* monoclinic Ti2WAl2 (space group C2/m, No. 12), at 5 GPa: LDA density of states within about 0.2 eV of the Fermi energy 0.698 states/eV per atom
* monoclinic Li5RhO4 (space group C2/m, No. 12): TPSS density of states within about 0.2 eV of the Fermi energy 0.329 states/eV per atom, spin polarisation near the Fermi level -99.98 %, maximum local spin moment 1.350 μB
* ZrGe2 (space group P6222): OFR2 density of states within about 0.2 eV of the Fermi energy 0.420 states/eV per atom
* Ti4CoAl3 (space group Cm), +0.5% biaxial strain in the (001) plane: SOGGA11 density of states within about 0.2 eV of the Fermi energy 0.962 states/eV per atom
* trigonal CaCd5As4 (space group P-3m1, No. 164), using the CaMg5As4 cell parameters: BLYP density of states within about 0.2 eV of the Fermi energy 0.162 states/eV per atom
* Zr2HgAl (space group Cmmm): BEEF-vdW density of states within about 0.2 eV of the Fermi energy 0.742 states/eV per atom, mean magnitude of the group velocity on the Fermi surface 3.707 10⁵ m/s, total-energy difference E − E_P4/mmm 44.61 meV per atom
* Co3PtAl4 (space group Im-3m): MS-B86bl density of states within about 0.2 eV of the Fermi energy 0.344 states/eV per atom, spin polarisation near the Fermi level 45.68 %, maximum local spin moment 0.738 μB
* GaAl3N3Sb (space group P3m1): HSE06 density of states within about 0.2 eV of the Fermi energy 0.121 states/eV per atom
* cubic Cr2Ir (space group Fd-3m, No. 227), +1% (001) biaxial strain: r2SCAN+rVV10 density of states within about 0.2 eV of the Fermi energy 0.693 states/eV per atom, E(ε) − E(0) 3.715 meV per atom, ⟨σ∥⟩ (tension positive) 4.961 GPa
* orthorhombic MoPtAu (space group Cmmm, No. 65): r2SCAN density of states within about 0.2 eV of the Fermi energy 0.666 states/eV per atom, GH 76.75 GPa, Young's modulus E in the Hill approximation 206.6 GPa, Poisson's ratio (Voigt–Reuss–Hill average) 0.346, isotropic aggregate VP 4.386 km s⁻¹, aggregate shear-wave velocity VS 2.128 km s⁻¹
* AlB2-type niobium diboride (space group P6/mmm, No. 191), under +1.5% shear between [11-20] and [0001]: optPBE-vdW density of states within about 0.2 eV of the Fermi energy 0.370 states/eV per atom, mean magnitude of the group velocity on the Fermi surface 7.792 10⁵ m/s, E(ε) − E(0) 1.439 meV per atom, shear stress τ 3.223 GPa
* Zr3O (space group P6322), +3% biaxial strain in the (11-20) plane: r2SCAN density of states within about 0.2 eV of the Fermi energy 0.674 states/eV per atom, E(ε) − E(0) 17.83 meV per atom, ⟨σ∥⟩ (tension positive) 4.903 GPa
* hexagonal UPdSn (space group P6/mmm, No. 191): HISS density of states within about 0.2 eV of the Fermi energy 0.425 states/eV per atom
* orthorhombic ScPtNiCu (space group Pmmm, No. 47): PBEsol+SOC density of states within about 0.2 eV of the Fermi energy 0.226 states/eV per atom
* Mg2Sc6O (space group Fm-3m), -4.5% biaxial strain in the (110) plane: rev-vdW-DF2 density of states within about 0.2 eV of the Fermi energy 1.101 states/eV per atom
* TiTaMn4 (space group F-43m): r2SCAN (remark: doubtful) density of states within about 0.2 eV of the Fermi energy 0.548 states/eV per atom, spin polarisation near the Fermi level 47.36 %, maximum local spin moment 1.885 μB
* monoclinic Ru2Nb2C3 (space group C2/m, No. 12), under biaxial strain of +2% in the (010) plane, other dimensions fixed: LDA density of states within about 0.2 eV of the Fermi energy 0.410 states/eV per atom
* B19 TiPd, uniaxial [100] strain of -2.4%: PBEsol density of states within about 0.2 eV of the Fermi energy 1.185 states/eV per atom, mean magnitude of the group velocity on the Fermi surface 2.856 10⁵ m/s, E(ε) − E(0) 4.670 meV per atom, σ (uniaxial, tension positive) -4.402 GPa
* Ba3Ga4Pb2 (space group C2/m): vdW-DF density of states within about 0.2 eV of the Fermi energy 0.404 states/eV per atom
* tetragonal Pd5Cu4 (space group I4/mmm, No. 139), +1% (100) biaxial strain: PBEsol density of states within about 0.2 eV of the Fermi energy 0.802 states/eV per atom, E(ε) − E(0) 2.272 meV per atom, ⟨σ∥⟩ (tension positive) 2.751 GPa
* Sr2PtCoSi2 (space group P-4m2), +1.6% biaxial strain in the (001) plane, other dimensions held: HSE06 density of states within about 0.2 eV of the Fermi energy 0.269 states/eV per atom
* Ag4Al (space group R-3m), on the lattice of Ag4Sn: BEEF-vdW density of states within about 0.2 eV of the Fermi energy 0.318 states/eV per atom
* PtPdZnGa (space group P4mm): r2SCAN+SOC density of states within about 0.2 eV of the Fermi energy 0.262 states/eV per atom, mean magnitude of the group velocity on the Fermi surface 8.715 10⁵ m/s
* monoclinic Rb2N2F (space group C2/m, No. 12), under +2.4% shear between [001] and [010]: r2SCAN density of states within about 0.2 eV of the Fermi energy 0.484 states/eV per atom, E(ε) − E(0) 0.514 meV per atom, shear stress τ 0.313 GPa